Calculated properties

| Compound | Symmetry | System | Method | Remark | Result |
|---|---|---|---|---|---|
| HP3-silicon disulfide | - | Cu replacing Si, 1/8 substitution | hybrid DFT (HSE06) | doubtful: it includes the strain energy of another functional's geometry | energy of substitution 4.92 eV |
| Rb$_{2}$HOCl | P2$_{1}$/m | (1 0 0)-oriented surface, film thickness 12.5 Å | TASK | - | ionization potential 4.08 eV |
| MnP-type PdSn | - | (1 1 0)-oriented surface, film thickness 5.0 Å | DFT-PBEsol | - | γ$_{surf}$ 1.09 J/m2 |
| InAlSe$_{2}$ | P-1 | (1 0 0)-oriented surface, film thickness 9.9 Å | DFT-PBEsol | - | electron affinity χ 3.74 eV |
| Cr$_{2}$ZnN | Cmcm | - | DFT (r2SCAN) | - | unit cell dimension a 2.742 Å; unit cell dimension b 4.739 Å; length of lattice vector c 13.03 Å; volumetric mass density 7.196 g/cm³; ⟨d$_{NN}$⟩ 2.115 Å; Cr–neighbour distance averaged over the 3 closest atoms 1.932 Å |
| Sc$_{2}$NS | P6$_{3}$/mmc | (11-20)-oriented surface, film thickness 6.6 Å | optPBE-vdW | - | calculated VBM–CBM gap 0.00 eV |
| AgSbO$_{3}$ (silver antimonate) | C2/m | Bi replacing Sb, 1/6 substitution | r2SCAN+D4 | - | energy of substitution 2.47 eV |
| Sr$_{2}$AgZn | Amm2 | (0 1 0)-oriented surface, film thickness 6.8 Å | DFT (r2SCAN) | - | γ$_{surf}$ 0.60 J/m2 |
| Sc$_{4}$C$_{2}$SSe | P-6m2 | P replacing C, 1/8 substitution | HISS | - | average DOS within approximately ±0.4 eV of the Fermi level 0.114 states/eV per atom |
| Na$_{2}$LiRh$_{3}$S$_{6}$ | R-3 | - | PET-OMat-S (machine-learned potential) | - | B$_{0}$ 68 GPa |
| Fe$_{4}$Co$_{3}$Pd | I4/mmm | - | PBEsol+SOC | - | average DOS within approximately ±0.2 eV of the Fermi level 0.792 states/eV per atom; largest atomic spin magnetic moment 2.715 Bohr magnetons; maximum magnitude of the site-projected orbital moment 0.072 Bohr magnetons |
| Hf2TiTe6 | P-3m1 | neutral Ti vacancy, 36-atom cell, from the pure elements | rVV10 | - | formation energy E$_{f}$ 3.15 eV |
| CsIn$_{5}$S$_{8}$ | C2/m | Cl replacing S (site 3 of 4), 6.25% Cl doping | hybrid DFT (HSE06) | - | calculated largest spacing between adjacent energy levels near the Fermi level 2.058 eV; calculated highest occupied to lowest unoccupied eigenvalue gap 0.000 eV |
| NiSi$_{2}$ (nickel disilicide) | Fm-3m | (3 1 1)-oriented surface, film thickness 19.5 Å | hybrid DFT (HSE06) | - | average DOS within approximately ±0.2 eV of the Fermi level 0.184 states/eV per atom |
| NaNiO$_{2}$ (sodium nickel oxide) | P2$_{1}$/c | - | HISS | - | net spin moment 0.25 μB/atom |
| AlP (aluminum phosphide) | P4$_{2}$/mnm | (0 0 1)-oriented surface, film thickness 11.7 Å | PBEsol+D3(BJ) | - | ionization potential 5.81 eV |
| Na$_{4}$InBr$_{5}$ | I4/m | - | DFT-PBEsol | - | m$_{e}$* 0.42 m_e |
| Ni$_{2}$VP$_{3}$ | Pmc2$_{1}$ | - | DFT-PBEsol | - | average DOS within approximately ±0.4 eV of the Fermi level 0.453 states/eV per atom |
| Zr$_{2}$CoGa | P2$_{1}$/m | Nb replacing Zr (16-fold site), 1/16 substitution | DFT-PBEsol | - | energy of substitution 0.63 eV |
| Ti$_{3}$Ge | Pm-3n | neutral Ti on the Ge site, Ge-rich environment, 32 atoms per supercell | DFT (r2SCAN) | - | formation energy E$_{f}$ 2.50 eV |
| BaSrF$_{2}$ | - | thin film exposing the (11-20) face, thickness ≈ 9 Å, indices referred to the ordered cell, Ca substituted for the outermost Ba | DFT-PBEsol | - | electron work function 2.40 eV |
| Sr$_{2}$TiNbB$_{8}$ | Immm | - | TM | - | average DOS within approximately ±0.4 eV of the Fermi level 0.307 states/eV per atom |
| Sr2PtCd3Ga4 | P-4m2 | - | DFT (r2SCAN) | - | mean atomic volume 22.8 Å³/atom |
| WPt$_{12}$Al$_{3}$ | P4/mmm | Pb replacing Al (site 1 of 2), 1/6 substitution | TM | - | average DOS within approximately ±0.4 eV of the Fermi level 0.503 states/eV per atom |